Computed values

NbVCr (Imma) by r2SCAN -> average imaginary part of the interband relative permittivity (800–2500 nm) 38